Calculated properties

We ran hybrid DFT (HSE06) on an O vacancy with 2 of its neighboring O swapped for 2 N, near the a-HfO$_{2}$/a-In$_{2}$O$_{3}$ interface (0.6 Å into the amorphous In2O3 from interface 1) (remark: one site in one model; one charge is only metastable; the glass itself may hold the carrier; includes a wider rearrangement of the stack; this method missed its lab check) and found that its trap energy E$_{T}$ − E$_{V}$ for the +1/0 transition, with respect to the a-In$_{2}$O$_{3}$ valence band is 2.67 eV.